First-principles data

Task: estimate the PBEsol result for ordered FeNi$_6$Al$_{0.5}$Ga$_{0.5}$ (#139).
Answer: ΔH$_{mix}$ relative to FeNi$_6$Ga (P4/mmm) and FeNi$_6$Al (P4/mmm) 0.884 meV per atom

Task: estimate the r²SCAN result for Ru substituting for Fe (next to 8 Fe) in Fe2Si (P-3m1) (1 in 24) (remark: doubtful).
Answer: energy of substitution 1.09 eV

Task: estimate the LDA result for the $\mathrm{S_{As}}$ defect (site 1 of 2) in ordered In$_{0.2}$Al$_{0.8}$As$_{0.4}$Sb$_{0.6}$ (#160) (with 7.14% sulfur).
Answer: calculated HOMO-LUMO gap 0.000 eV

Task: estimate the r²SCAN result for the neutral $\mathrm{V_{Si}}$ defect in O8 Si2 Sn1 Zn2 (#12) (supercell of 26 atoms).
Answer: total spin moment m$_s$ of the cell 4 μ_B and max. atomic spin moment m$_s$ 0.821 μ_B

Q: What does r²SCAN+rVV10 give for VMnIr$_2$ intermetallic (#123) (remark: doubtful)?
A: The electronic density of states near the Fermi level (within about 0.4 eV) is 0.812 states/eV per atom, the electron spin polarization in an energy window around E$_F$ is -37.04 % and the max. atomic spin moment m$_s$ is 3.206 μ_B.

Q: What does MVS give for the (100) facet of Fe$_2$Co$_2$Al$_7$ intermetallic (#12) (t$_{film}$ = 8.9 Å)?
A: The magnetic moment is 0.62 μB per atom.

Q: What does PET-OMAD-S (machine-learned potential) give for Bi3As5Se12 (Pm)?
A: The ΔE$_f$ is -0.18 eV per atom.

Q: What does PBEsol give for the neutral $\mathrm{Pd_{P}}$ defect in scandium palladium phosphide ScPdP (#62) (relative to the pure elements, supercell of 24 atoms)?
A: The formation energy E$_f$ is 2.63 eV.

Q: What does PBEsol give for Ti substituting for Cr in Cr2Pt9Cu (P4/mmm) (1 in 8)?
A: The lattice parameter a is 3.860 Å, the c is 11.55 Å, the mean dopant-site bond length (CN = 12) is 2.727 Å and the ΔV$_{atom}$/V$_{atom}$ is 0.306 %.

Q: What does HSE06 give for Li3TbBi2 (P-3m1)?
A: The magnetic moment is 1.00 μB per atom.

Q: What does r²SCAN give for ordered Cs$_{1.5}$K$_{0.25}$Na$_{0.25}$S (#121)?
A: The CBM effective mass is 0.37 m₀.

Task: estimate the r²SCAN result for the $\mathrm{Al_{Pt}}$ defect in Sc$_3$Ru$_2$Pt intermetallic (#164) (1 out of 6).
Answer: lattice parameter a 4.555 Å, c 11.14 Å, mean dopant-site bond length (CN = 14) 2.988 Å and ΔV$_{atom}$/V$_{atom}$ 0.580 %

Task: estimate the r²SCAN+rVV10 result for the (0001) surface of Cr2Mn (P-3m1) (12.2 Å film) (remark: doubtful).
Answer: work function 4.16 eV

Q: What does HSE12s give for the neutral $\mathrm{He_{i}}$ defect in Ti$_3$WAl$_2$ intermetallic (#123) (supercell of 24 atoms)?
A: The electronic density of states near the Fermi level (within about 0.4 eV) is 0.464 states/eV per atom.

Q: What does PBEsol give for the $\mathrm{Nb_{Hf}}$ defect in HfCo$_4$Al$_3$ intermetallic (#123) (1 out of 4)?
A: The electronic density of states near the Fermi level (within about 0.4 eV) is 0.587 states/eV per atom, the electron spin polarization in an energy window around E$_F$ is 17.71 %, the total spin moment m$_s$ of the cell is 4.42 μ_B and the max. atomic spin moment m$_s$ is 0.326 μ_B.

Task: estimate the LDA result for the (010) surface of VMo (Pmmn) (13.0 Å film).
Answer: calculated electronic band gap 0.00 eV